DFT results

compound & space group & theory & bulk modulus [GPa] \\
\hline
ordered PdSe0.25S1.75 & R3 & PET-OMAD-S (machine-learned potential) & 102 \\